crystal, system, functional, remark, result
reaction of the HF₂⁻ anion with Si(OH)F₂–GeH₃ (model compound for SiGe) that cleaves the Si–Ge linkage in water, "associative attack at 1 molar etchant, with 3 more water molecules included explicitly", PBE0-D3(BJ)/SMD//B3LYP-D4, this method missed its lab check, "Gibbs free energy of INT4 relative to the separated reactants (bond broken, new group on the centre) at 25 °C 6.6 kJ/mol; Gibbs free energy change from the separated reactants to the product complex at 25 °C -100.1 kJ/mol"
aqueous Si–N cleavage of the SiF₃-NHSiF₃ cluster model of SiN_x with water as the reactant and H₃PO₄ as the promoter, "associative attack at 1 molar etchant, with 3 more water molecules included explicitly", ωB97M-V/C-PCM//B3LYP-D4, this method missed its lab check, "G_rel of the 4th intermediate (adduct, 25 °C, separated reactants as reference) -2.8 kJ/mol; G(TS5) − G(separated reactants) for Si–O scission and H transfer at 25 °C 30.4 kJ/mol; Gibbs free energy of the fifth intermediate (adduct) relative to the separated reactants at 25 °C 10.0 kJ/mol; ΔG(TS6, Si–N cleavage) vs. separated reactants at 25 °C 11.2 kJ/mol; Gibbs free energy change from the separated reactants to the product complex at 25 °C -19.1 kJ/mol"